Calculated properties

We ran DFT (LDA) on a free-standing 2D crystal of FePS₃ in C2/m (2L) and found that its maximum local spin moment is 2.943 μ_B.